Computed values

The (001) surface of TiGe2 [Fddd] (C54 structure, axes b < a < c, 17.5 Å slab, cut between atomic planes 2.19 Å apart, with Ti and Ge outermost on both sides, reconstructed in a cell of 5.04 × 8.63 Å, for the Ge atom 0.24 Å below the outermost atom) was studied in r2SCAN meta-GGA (remark: the slab may have begun to change phase, so it may depend on the thickness), where its net Bader charge equals -0.34 e and its minimum Ge-Ge distance equals 2.542 Å.
The (111) surface of MgO [Fm-3m] (17.0 Å slab, with a stepped cut in a cell of 5.93 × 5.93 Å at 60°, on one of the slab's two faces, for the outermost O atom) was studied in r2SCAN meta-GGA (remark: may depend on the slab's thickness), where its net Bader charge equals -1.62 e and its nearest O–Mg separation equals 1.917 Å.